First-principles data

| formula | method | remark | ground-state spin multiplicity |
|---|---|---|---|
| gaseous NbF3 | ωB97M-V//PBE0-D3(BJ) | a ground state's spin is unsure | 3 |